Simulation summary

Task: estimate the HSE06 result for Ga₂Y₃Mg [P4/mmm, #123].
Answer: volume 24.2 Å³ per atom

Task: estimate the PET-OMAD-S (machine-learned potential) result for Be₂Li₃NaS₄ [Cm, #8] (at 4 GPa).
Answer: volume 14.3 Å³ per atom

Q: What does TM give for OsTl2 [I4/mmm]?
A: The computed band gap is 0.00 eV.

Task: estimate the GAM result for Ti3Nb3Al2C4 [P3m1].
Answer: volume 12.7 Å³ per atom

Task: estimate the TASK result for CdZnSr₄P₂As₂ [Pm, #6] (remark: doubtful).
Answer: electron effective mass 0.64 electron masses

Task: estimate the optB86b-vdW result for PtBaN [P4₂/mmc, #131].
Answer: density of states within about 0.2 eV of the Fermi level 0.297 states/eV per atom

Q: What does HSE06+BSE give for Ta₂Ba₂O₇ [C2/m, #12]?
A: The binding energy of the lowest direct exciton is 1.453 eV, the energy of the lowest bright exciton is 4.539 eV and the refractive index at 589 nm with excitons is 1.915.

Task: estimate the HSE06 result for AlGa₂MgLa [I-4m2, #119].
Answer: volume 21.5 Å³ per atom

Task: estimate the optB88-vdW result for HgHfSe₂ [R-3m, #166] (on the lattice of HfHgS2).
Answer: density of states within about 0.2 eV of the Fermi level 0.110 states/eV per atom

Q: What does r2SCAN give for Zn₃Ag₆AuCd₂ [C2/m, #12]?
A: The mean distance from Au to its 12 nearest neighbours is 2.868 Å and the mean distance from Cd to its 12 nearest neighbours is 2.896 Å.

Q: What does PET-OMAD-S (machine-learned potential) give for AlInPAs [P3m1, #156]?
A: The volume is 24.1 Å³ per atom.

Task: estimate the r2SCAN result for AlAg₃B₈ [P6/mmm, #191].
Answer: volume 10.0 Å³ per atom

Task: estimate the EAM (force field) result for Co2Ni3Ag [P4/mmm].
Answer: volume 12.2 Å³ per atom

Q: What does PBEsol give for AlGaIn₂Sb₄ [Pm, #6]?
A: The formation energy is -0.08 eV per atom.

Q: What does r2SCAN give for Mg₂PbSeTe₂ [Cm, #8]?
A: The hole mass (harmonic mean over directions) is 0.702 m_e.

Q: What does PBEsol give for BaIrRhO6 [P312] (-1% uniaxial strain along [0001])?
A: The computed band gap is 0.00 eV.

Task: estimate the HSE06 result for Ba₂SeH₂ [I4/mmm, #139] (on the lattice of Sr2SeH2).
Answer: computed band gap 2.92 eV

Task: estimate the r2SCAN result for lanthanum yttrium oxide (LaYO₃) [P2₁/m, #11].
Answer: lowest optical phonon at the zone centre (negative if imaginary) 92.47 cm⁻¹

Q: What does rVV10 give for Bi₄Ga₃InS₄ [P1, #1]?
A: The volume is 28.6 Å³ per atom.

Task: estimate the PBEsol+SOC result for Al₂CuCo₃ [P4mm, #99] (-1.5% biaxial strain in the (001) plane).
Answer: magnetic moment 0.40 μB per atom

Q: What does r2SCAN give for NbMoCuAl3 [R3m]?
A: The formation energy is -0.38 eV per atom.

Q: What does M05-2X give for AuLaSe₂ [C2/m, #12] (-1% biaxial strain in the (001) plane)?
A: The computed smallest direct gap is 4.450 eV.

Task: estimate the HSE06 result for AlZn₂YMg [I-4m2, #119] (on the lattice of MgYZn2In) (remark: without LO-TO splitting).
Answer: highest zone-center phonon 265 cm⁻¹

Q: What does PBEsol give for HgBe₃Te₄ [P-43m, #215] (+3% biaxial strain in the (110) plane)?
A: The energy relative to the unstrained cell is 14.69 meV/atom and the mean in-plane stress, positive in tension is 3.071 GPa.

Q: What does AM05 give for Ga₂Ag₂S₃Te [C2, #5] (+0.75% biaxial strain in the (010) plane)?
A: The energy relative to the unstrained cell is 0.465 meV/atom and the mean in-plane stress, positive in tension is 0.478 GPa.

Task: estimate the r2SCAN result for Hf₃Ge [Pm-3m, #221].
Answer: density of states within about 0.2 eV of the Fermi level 0.714 states/eV per atom, mean Fermi velocity 4.097 10⁵ m/s, Drude plasma energy (mean over directions) 4.260 eV and resistivity times mean free path, ρλ (mean over directions) 13.93 10⁻¹⁶ Ω m²

Q: What does r2SCAN give for AlGaCu₂Te₄ [I-42m, #121]?
A: The volume is 27.3 Å³ per atom.

Task: estimate the r2SCAN+rVV10 result for GaBr2I [C2/m].
Answer: electron effective mass 0.49 electron masses

Q: What does PBEsol+D3(BJ) give for Ag2AlGaS4 [I-4]?
A: The formation energy is -0.69 eV per atom.

Q: What does PBEsol give for ZnSiPSb [I2₁2₁2₁, #24]?
A: The transverse speed of sound in a polycrystal is 2.970 km/s and the elastic Debye temperature is 347.8 K.

Q: What does WC give for Au2SnS2Se [Cmc21]?
A: The computed smallest direct gap is 1.328 eV.

Q: What does GW (G0W0 from r2SCAN) give for Tl₂NaKI₄ [P2/m, #10]?
A: The computed band gap is 4.48 eV.